Calculated properties

We ran HSEsol on Cu substituting for Au in Nb2AuC in R-3m (1 in 7) and found that its electronic DOS in a window of about ±0.4 eV centered on the Fermi energy is 0.407 states/eV per atom.

When Co<sub>3</sub>Se<sub>4</sub> in I4<sub>1</sub>/amd is calculated with vdW-DF3-opt1, the electronic DOS in a window of about ±0.4 eV centered on the Fermi energy is 0.722 states/eV per atom.